Simulation summary

[r2SCAN+U] FeThI5Br (P1, No. 1): formation energy = -1.08 eV per atom
[r2SCAN+U] VOF2 (Pna21, No. 33): formation energy = -2.85 eV per atom
[r2SCAN meta-GGA] K2LiCuH6 (Fm-3m, No. 225): formation energy = -0.08 eV per atom
[HSE06 hybrid DFT] TlLuF4 (Cmcm, No. 63): formation energy = -3.42 eV per atom